Simulation summary

Na2ThAs2 [P-3m1]
functional: r2SCAN+rVV10
cell volume per atom: 26.1 Å^3/atom